Simulation summary

Compound & Symmetry & Case & Functional & Ionization potential [eV] & observed \\
\hline
lead sulphide & #194 & (112̄0)-oriented surface, 8.1-Å-thick slab & HSE & 4.76 & PbS (Fm-3m): ionisation energy = 5 eV (photoemission threshold) \\